First-principles data

Task: estimate the HSE06 result for a Zn_Ga-Sn_Ga pair in InGaZnO4 (indium gallium zinc oxide) (P2/m, #10) (ordered-cation model, N↑ − N↓ equivalent to 1 μB at q = +1 and 0 μB at q = 0) (remark: such barriers missed their lab check, and real ones can be far lower).
Answer: classical capture barrier from the configuration-coordinate curves (electron capture at charge +1) 0.54 eV

Q: What does r²SCAN with semicore states give for an O atom (bonded to 1 Ga and 3 Zn at 1.81 to 2.46 Å) in amorphous gallium zinc oxide with an atomic Ga:Zn ratio of 2:1 (pristine, quenched model 7) (remark: such values missed their lab check; a learned potential made the glass)?
A: The quadrupole coupling C_Q of ¹⁷O is 3.76 MHz.